DFT results

1. low-density a-InGaZnO4 (ρ = 5.24 g/cm³), Zn atom (bonded to 4 O at 1.93 to 2.11 Å), no defects, quench #8: r2SCAN with semicore states (remark: such values missed their lab check; a learned potential made the glass) quadrupole coupling C_Q of ⁶⁷Zn 18.0 MHz